DFT results

compound	space group	functional	me* [mₑ]
h-MgO	P63/mmc	HSE06 with spin-orbit coupling where it matters, over all directions	0.38
Ga4Al2O9	P-3c1	HSE06 with spin-orbit coupling where it matters, over all directions	0.32
Na2HgCl4	Fd-3m	r2SCAN+rVV10	0.43
NaAgSc2O4	P2/m	r2SCAN+rVV10	0.46